Computed values

triclinic SrY$_2$Si$_3$O$_{10}$ (P$\bar{1}$, #2)
functional: DFT (r2SCAN)
density ρ: 4.11 g/cm3
E$_{hull}$ (compound itself excluded from the hull): -5 meV atom⁻¹
cohesive energy: 6.72 eV/atom

cubic Ca$_{15}$BeO$_{16}$ (F$\bar{4}$3m, #216)
functional: r2SCAN0
enthalpy of formation: -2.67 eV/atom

tetragonal La$_2$NdAlBr$_3$ (P4/mmm, #123)
functional: r2SCAN+rVV10
remark: 4f moments left out
net spin moment: 0.00 μB/atom

orthorhombic Rb$_2$CuNbTe$_4$ (Fddd, #70)
functional: r2SCAN+rVV10
net spin moment: 0.00 μB/atom

stannite-type Cu$_2$HgGeS$_4$, interstitial H atom ($\mathrm{H_{i}}$)
functional: r2SCAN, against HSE06's band edges
defect formation energy of the +1 hydrogen interstitial at the valence band edge with respect to gaseous H$_2$: 0.81 eV

tetragonal IrMo$_2$O$_6$ (P4$_2$/mnm, #136)
functional: DFT (r2SCAN)
energy of the lowest non-ferromagnetic order relative to the ferromagnetic state: 6 meV per magnetic atom

Cs2Sc3O2N2 (P21/m)
functional: DFT (r2SCAN)
net spin moment: 0.00 μB/atom

rhombohedral Sc$_3$V$_{11}$C$_{12}$ (R$\bar{3}$, #148)
functional: DFT (r2SCAN)
bulk modulus B$_0$: 218 GPa

tetragonal zinc silicon diphosphide (ZnSiP$_2$) (P$\bar{4}$m2, #115)
functional: DFT (r2SCAN)
density ρ: 3.42 g/cm3
E$_{hull}$ (compound itself excluded from the hull): 48 meV atom⁻¹
cohesive energy: 3.58 eV/atom
measured: ZnSiP2 (I-42d): density = 3.39 g/cm³ (X-ray)

orthorhombic Mo$_3$IrZn (Cmmm, #65)
functional: DFT (r2SCAN)
enthalpy of formation: -0.05 eV/atom

PrGaO3 (Pnma)
functional: hybrid DFT (HSE06)
remark: 4f levels left out
calculated band gap E$_g$: 5.52 eV

rhombohedral KNi$_3$In$_4$ (R$\bar{3}$m, #166)
functional: r2SCAN+rVV10
enthalpy of formation: -0.21 eV/atom